Simulation summary

At the r2SCAN meta-GGA level, CaAuH3 (R3m) shows a formation energy per atom of -0.3 eV atom⁻¹. According to r2SCAN+D3(BJ)-ATM, LaPtSbO₆ (P312) (+1.6% isotropic strain within the (0001) plane) has an average high-frequency dielectric constant of 4.607, a direction-averaged n(0) of 2.147 and a birefringence n∥ − n⊥ relative to the optic axis of -0.254.